Calculated properties

In experiments on Bi2Se2Te (R-3m), a = 4.218, c = 29.24 Å (tetradymite type). We ran r2SCAN+D3(BJ) on skippenite (Bi2Se2Te) [#166] and found that its lattice parameter a is 4.235 Å and its lattice constant c is 29.83 Å. When Rb2NbBr2I4 [#12] is calculated with r²SCAN (remark: doubtful: a missing or small moment may come from starting with too little spin, or none), the formation energy per atom is -1.37 eV per atom.